DFT results

We ran DFT (r2SCAN) on C at the Σ11 symmetric tilt grain boundary of bcc Mo with boundary plane (113) and tilt axis [1-10] (area per solute atom of 0.99 nm²) (remark: this method missed its lab check) and found that its E_seg,min (from a bulk Mo interstitial site, negative if bound) is -3.07 eV.